[r²SCAN+rVV10] bare Cu(111), reaction Ru(EtCp)2 → C14H17Ru* + H* (by C-H scission; Ru(EtCp)2 = bis(ethylcyclopentadienyl)ruthenium) at a full inhibitor layer of thiophene (bound by thiophene → C4H3S* + ½ H2; 4.7 per nm²), 1.48 nm² cell (remark: an unconfirmed saddle; the inhibitors move aside, over an unknown barrier): Bader charge of the reacting Cu atom at the transition state = 0.20 e, Bader charge of the reacting C atom at the transition state = -0.17 e, Bader charge of the reacting H atom at the transition state = -0.14 e